Al6Ga9Tl2Sr6Ge31 (No. 155); r2SCAN meta-GGA; lowest optic-mode frequency ω_opt,min: -15 cm-1; ω_max(Γ) without LO-TO splitting: 322 cm-1
Be3FeO4 (P-43m); r²SCAN+U; lowest optic-mode frequency ω_opt,min: 172 cm-1
BiTlTe2 (No. 194); r²SCAN+rVV10; lowest optic-mode frequency ω_opt,min: 26 cm-1; frequency of the highest optical mode at the Γ point (LO–TO splitting included): 138 cm-1
CuBF5 (No. 85); r²SCAN+U+rVV10; lowest optic-mode frequency ω_opt,min: 68 cm-1